At the HSE level, O_i near the a-Al₂O₃/a-SiO₂ interface (3.4 Å into amorphous Al₂O₃ from interface 1, bonded to 1 O + 1 Si at charge +1 and to 2 Si at charge -2) (remark: one site in one model; its depth differs with its charge; this method missed its lab check) shows an isotropic O-17 hyperfine coupling of the atom with the most spin (charge state +1) of -54.0 MHz.